Computed values

K₂VTe₃O₁₂ (R3̄m)
functional: r2SCAN
electron mass m* in the basal (ab) plane: 1.5 m_e
electron effective mass along [001]: 1.1 m_e

BePuO₄(OH) (C2/c)
functional: r2SCAN
electron effective mass along [100]: 4.9 m_e
electron effective mass along the b axis: 6.2 m_e

K3SmGa3B12S12I (P6322)
functional: r2SCAN
electron mass m* in the basal (ab) plane: 4.0 m_e
electron effective mass along [001]: 0.41 m_e

FrAlF₄·2H₂O (C2/c)
functional: r2SCAN
electron effective mass me* at 9° from the (001) normal: 0.44 m_e
electron effective mass at 9° from the a axis: 0.46 m_e
electron effective mass along the b axis: 0.50 m_e

Cs₂RbSiF₇ (Cmmm)
functional: r2SCAN
electron effective mass along the b axis: 0.46 m_e
electron effective mass along [100]: 0.48 m_e
electron effective mass along [001]: 0.50 m_e

Zn2OF2 (Ibam)
functional: r2SCAN
electron effective mass along [001]: 0.34 m_e
electron effective mass along [100]: 0.35 m_e
electron effective mass along the b axis: 0.39 m_e

Rb₂PbCl₄ (Pbam)
functional: r2SCAN+rVV10
electron effective mass along [001]: 0.37 m_e
electron effective mass along [100]: 2.1 m_e
electron effective mass along the b axis: 8.0 m_e

TlNi2S3 (P-3m1)
functional: r2SCAN
electron mass m* in the basal (ab) plane: 0.47 m_e
electron effective mass along [001]: 0.71 m_e

Cs2Cd2Te2Se (C2/m)
functional: r2SCAN+rVV10
electron effective mass along the b axis: 0.21 m_e
electron effective mass at 7° from the a axis: 0.45 m_e
electron effective mass me* at 7° from the (001) normal: 3.5 m_e

LiBiZnO₄ (Imma)
functional: r2SCAN
electron effective mass along the b axis: 0.40 m_e
electron effective mass along [001]: 0.42 m_e
electron effective mass along [100]: 0.47 m_e

CrSbF4 (Pmn21)
functional: r2SCAN+U
electron effective mass along [001]: 0.95 m_e
electron effective mass along [100]: 7.3 m_e
electron effective mass along the b axis: 9.5 m_e

Bi₄CdSe₇ (P3̄m1)
functional: r2SCAN+rVV10
electron mass m* in the basal (ab) plane: 0.13 m_e
electron effective mass along [001]: 0.73 m_e